According to one-shot HSE06 on r2SCAN+rVV10 orbitals and geometries, the 7-cation-layer brookite TiO2(010) slab in vacuum (indices based on a 9.2 × 5.4 × 5.1 Å unit cell, bare surfaces) (remark: this method missed its lab check; the k-mesh can miss a band edge) has an ionisation potential from the bulk valence band maximum averaged over the two faces of 8.14 eV.

According to HSE06 on r2SCAN+rVV10 geometries, a substrate-free Hf0.5Zr0.5O2 film with a thickness of 3 cation layers, cut parallel to the (001) plane of the polar Pca21 crystal (polar axis: c, ordering: alternate Hf and Zr planes, adsorbates: none) (remark: this method missed its lab check; it may have no barrier to the lower form; only metastable; the k-mesh can miss a band edge) has an ionisation energy from the bulk band edge (polarisation's positive face) of 6.97 eV and an ionisation potential from the bulk valence band maximum at the negatively polarised face of 9.55 eV.

According to HSE06 on r2SCAN+rVV10 geometries, an unsupported (001) nanosheet comprising 4 cationic layers of m-HfO2 (P21/c) (each face losing 2 O per 26 Å² and gaining 2 F for every O lost) (remark: this method missed its lab check; the k-mesh can miss a band edge) has an ionisation potential from the bulk valence band maximum averaged over the two faces of 10.36 eV.

At the r2SCAN+rVV10 level, a free-standing ZrO2 slab (parent phase: non-polar orthorhombic Pbcn, orientation: (110), cation layers: 2) (indexed with a = 5.0 Å, b = 5.6 Å, c = 5.2 Å, no adsorbates, symmetry imposed) (remark: not checked against measurements; the Pbcn crystal isn't quite a minimum; keeps its phase only while its symmetry is held; the k-mesh can miss a band edge) shows an ionisation energy (mean of both faces) of 6.69 eV, a mean of the top- and bottom-surface EAs of 2.15 eV and a calculated band gap (counting any surface states) of 4.5 eV.